| Compound | Space group | System | lab value | Functional | Remark | Surface formation energy [J/m2] |
|---|---|---|---|---|---|---|
| LiBi2 (010) surface | Cmcm, orthorhombic | 15.3 Å slab | - | PBEsol | - | 0.6 |
| Ga2AlAsSb2 (11-20) surface | P3m1, trigonal | 8.6 Å slab | - | PBE | - | 0.5 |
| MgCdZn2O4 | P3m1 | (11-20) surface, 6.7 Å film | - | MACE-MPA-0 (machine-learned potential) | - | 0.9 |
| Mg5Au (10-10) surface | R32, rhombohedral | 6.2 Å slab | - | LDA | doubtful: it includes the strain energy of another functional's geometry | 0.9 |
| FeSi-type chromium monosilicide (001) surface | - | 4.5 Å slab | - | PBE | doubtful: it includes the strain energy of another functional's geometry | 2.0 |
| GaAl4As5 (100) surface | Imm2, orthorhombic | 8.0 Å slab | - | PBEsol | - | 0.8 |
| stishovite (silicon dioxide) | P4_2/mnm, tetragonal | (001)-oriented surface, 5.4 Å slab | SiO2 (amorphous): mean surface energy 0.26 J/m² (296 K, total surface energy, anhydrous, heat of solution) | PBEsol | - | 1.3 |
| β-TaNO (001) surface | P2_1/c, monoclinic | 7.7 Å slab | - | PBE | - | 1.6 |
| rock-salt AgCl | Fm-3m | (001) surface, 16.3 Å film | - | LDA | doubtful: it includes the strain energy of another functional's geometry | 0.3 |
| AgAl5 (001) surface | P2/m, monoclinic | 20.8 Å slab | - | r²SCAN | - | 0.9 |
| NbWMo (100) surface | Fmm2, orthorhombic | 6.3 Å slab | - | MACE-MPA-0 (machine-learned potential) | - | 3.2 |
| ScTlS2 | P63/mmc | (11-20) surface, 9.5 Å film | - | r²SCAN | doubtful: it includes the strain energy of another functional's geometry | 0.6 |